First-principles data

| crystal | space group | experiment | functional | E_form [eV per atom] |
|---|---|---|---|---|
| KNi₂AlO₆ | R3̄ | - | r2SCAN+rVV10 | -1.79 |
| MnO | Amm2 | MnO (manganosite, Fm-3m): formation enthalpy -385.22 kJ/mol (298 K, calorimetry) | r2SCAN+U | -1.90 |